Calculated properties

[r2SCAN+rVV10] monoclinic Ba2(CN2)BrCl (Cm, No. 8): V/N = 25 Å^3/atom